According to r2SCAN, Ca2Cu2US5 (space group #12) has a quadrupole coupling size (Cu) of 11.4 MHz and a highest NQR line (Cu) of 5.74 MHz. According to r2SCAN+U, Ba3V(BO3)3 (space group #148) has a quadrupole coupling size (B) of 2.64 MHz and a highest NQR line (B) of 1.33 MHz. According to r2SCAN, HfTiAg2 (space group P4mm) has a quadrupole coupling size (Ti) of 14.8 MHz and a highest NQR line (Ti) of 3.17 MHz. At the r2SCAN level, Ba2Pt4Ge3As (space group #115) shows a quadrupole coupling size (As) of 77.1 MHz and a highest NQR line (As) of 38.6 MHz. According to r2SCAN+rVV10, Ba2ThMg2Bi4 (space group #12) has a quadrupole coupling size (Th) of 709 MHz, a highest NQR line (Th) of 196 MHz, a field gradient Vzz (Mg) of 0.48 ×10²¹ V/m², a field gradient's asymmetry (Mg) of 0.37, a quadrupole coupling size (Mg) of 2.29 MHz and a highest NQR line (Mg) of 0.669 MHz. At the r2SCAN level, ZrZnInGa (space group #47) shows a quadrupole coupling size (Zn) of 14.3 MHz, a highest NQR line (Zn) of 4.23 MHz, a field gradient Vzz (In) of 13.6 ×10²¹ V/m², a field gradient's asymmetry (In) of 0.39, a quadrupole coupling size (In) of 254 MHz and a highest NQR line (In) of 41.9 MHz. According to r2SCAN+rVV10, MnTi3S8 (space group #166) has a quadrupole coupling size (Ti) of 10.4 MHz and a highest NQR line (Ti) of 2.21 MHz. According to r2SCAN, Pd2CuIn (space group P4/mmm) has a quadrupole coupling size (Cu) of 15.1 MHz, a highest NQR line (Cu) of 7.56 MHz, a field gradient Vzz (In) of -2.72 ×10²¹ V/m², a field gradient's asymmetry (In) of 0.00, a quadrupole coupling size (In) of 50.7 MHz and a highest NQR line (In) of 8.45 MHz. According to r2SCAN, Ti4Bi2P (space group I4/mcm) has a quadrupole coupling size (Bi) of 187 MHz, a highest NQR line (Bi) of 31.0 MHz, a field gradient Vzz (P) of 7.70 ×10²¹ V/m² and a field gradient's asymmetry (P) of 0.00. According to r2SCAN, MgCrTeO6 (space group #163) has a quadrupole coupling size (O) of 7.14 MHz and a highest NQR line (O) of 2.09 MHz. According to r2SCAN, zinc hydroxyfluoride (Zn(OH)F) (space group #62) has a quadrupole coupling size (O) of 6.44 MHz, a highest NQR line (O) of 1.93 MHz, a field gradient Vzz (H) of 4.04 ×10²¹ V/m², a field gradient's asymmetry (H) of 0.01, a quadrupole coupling size (H) of 0.279 MHz and a highest NQR line (H) of 0.210 MHz. According to r2SCAN, NaCu(SO4)2 (space group #12) has a quadrupole coupling size (Cu) of 6.76 MHz, a highest NQR line (Cu) of 3.44 MHz, a field gradient Vzz (S) of -2.50 ×10²¹ V/m², a field gradient's asymmetry (S) of 0.07, a quadrupole coupling size (S) of 4.20 MHz and a highest NQR line (S) of 2.10 MHz. At the r2SCAN level, Zr3In3Al2 (space group P-62m) shows a quadrupole coupling size (In) of 151 MHz, a highest NQR line (In) of 25.2 MHz, a field gradient Vzz (Al) of 0.55 ×10²¹ V/m², a field gradient's asymmetry (Al) of 0.00, a quadrupole coupling size (Al) of 1.96 MHz and a highest NQR line (Al) of 0.587 MHz. At the r2SCAN+rVV10 level, RbGeBr3 (space group Pna21) shows a quadrupole coupling size (Ge) of 19.3 MHz and a highest NQR line (Ge) of 3.20 MHz. At the r2SCAN level, Au2MnAl (space group #123) shows a quadrupole coupling size (Al) of 3.95 MHz and a highest NQR line (Al) of 1.19 MHz. At the r2SCAN level, TiCoPdZn (space group #99) shows a quadrupole coupling size (Co) of 9.80 MHz, a highest NQR line (Co) of 2.10 MHz, a field gradient Vzz (Pd) of -4.64 ×10²¹ V/m², a field gradient's asymmetry (Pd) of 0.00, a quadrupole coupling size (Pd) of 74.0 MHz and a highest NQR line (Pd) of 22.2 MHz. According to r2SCAN, ZrMoCr4 (space group #216) has a quadrupole coupling size (Mo) of 0.582 MHz, a highest NQR line (Mo) of 0.175 MHz, a field gradient Vzz (Cr) of -1.96 ×10²¹ V/m², a field gradient's asymmetry (Cr) of 0.38, a quadrupole coupling size (Cr) of 7.12 MHz and a highest NQR line (Cr) of 3.64 MHz. At the r2SCAN level, KBaHg6 (space group #187) shows a quadrupole coupling size (Ba) of 7.59 MHz and a highest NQR line (Ba) of 3.79 MHz. According to r2SCAN, LaMgRhGe2 (space group #119) has a quadrupole coupling size (Ge) of 36.5 MHz and a highest NQR line (Ge) of 5.78 MHz. According to r2SCAN, BaSc2Ge3O10 (space group #11) has a quadrupole coupling size (Sc) of 17.6 MHz and a highest NQR line (Sc) of 3.39 MHz. According to r2SCAN+rVV10, Rb2ThI5Cl (space group I4mm) has a quadrupole coupling size (Th) of 1302 MHz, a highest NQR line (Th) of 391 MHz, a field gradient Vzz (Cl) of 0.23 ×10²¹ V/m², a field gradient's asymmetry (Cl) of 0.00, a quadrupole coupling size (Cl) of 0.455 MHz and a highest NQR line (Cl) of 0.228 MHz. According to r2SCAN, SrZn2Al4 (space group #65) has a quadrupole coupling size (Zn) of 3.23 MHz and a highest NQR line (Zn) of 0.909 MHz. According to r2SCAN, Cr2CoIr8 (space group #12) has a quadrupole coupling size (Co) of 42.1 MHz and a highest NQR line (Co) of 8.87 MHz. According to r2SCAN+rVV10, CaSbS2F (space group #129) has a quadrupole coupling size (Sb) of 289 MHz, a highest NQR line (Sb) of 86.6 MHz, a field gradient Vzz (F) of 0.62 ×10²¹ V/m² and a field gradient's asymmetry (F) of 0.00.